compound & system & theory & remark & Co 2p3/2 binding energy (referenced to the Fermi level, calibrated to one measured line) [eV] \\
\hline
clean Co(0001) & surface Co atom (bonded to 9 Co, and to Cl of the adsorbate; 0.1 Å above the adsorbate-free surface's top heavy atom; one of 3 alike) beside reacted HCl (split into Cl (on Co) and H (on Co)), coverage 1.19 per nm² & RPBE ΔSCF on r²SCAN+rVV10 geometries & its calibration, in a metal, may not carry over; other products may be lower; about the mean of a spin-split line & 778.10 \\
clean Si-Co-Si trilayer-terminated CoSi$_{2}$(111) & surface Co atom (bonded to 7 Si, and to Si of the adsorbate; 0.4 Å below the adsorbate-free surface's top heavy atom) beside intact adsorbed SiH2(NEt2)2, coverage 0.91 per nm² & PBEsol ΔSCF on r²SCAN+rVV10 geometries & its lab check passed, but had no case like this; partly dissociated, with a bond stretched by over 18%; its calibration, in a metal, may not carry over; at best metastable, as a reacted form is lower & 778.67 \\